formula	symmetry	case	method	E_form [eV atom⁻¹]
KFe5CrS7	Cm	-	r2SCAN	-0.70
CsPbF3	R3c	-	PBE	-2.51
AlYBa2Se5	No. 2	-	r2SCAN+rVV10	-2.04
LuCuAu2Cl6	P-1	-	r2SCAN	-1.23
Ga4Pt2Ni	No. 123	-	r2SCAN	-0.45
PtCoBa2O6	No. 5	-	r2SCAN+U	-1.88
AlB3O6 (aluminum metaborate)	No. 15	-	PBE	-2.52
VTa5S4	No. 39	non-spin-polarized	r2SCAN+rVV10	-0.86
CuLaBaS3	No. 62	-	r2SCAN	-2.00
NaBiS2 (sodium bismuth sulfide)	No. 141	-	r2SCAN	-0.85
Gd2OS2	P21/c	-	r2SCAN+rVV10	-2.93
YCoIrGa2	P4/nmm	no spin	PBE	-0.55
TiP2Se3S3	R3	-	r2SCAN	-0.60
Fe2Mn2Se5	No. 82	-	r2SCAN	-0.59
K2NiSb2	Cmcm	-	PBE	-0.34
Sr2TiSnO6	P21/c	-	r2SCAN	-2.96